Q: What does the RPA on two polymorphs (on r2SCAN's orbitals) give for double perovskite tricalcium tungstate?
A: The ΔE_RPA (this structure minus the other) is 4 meV per atom.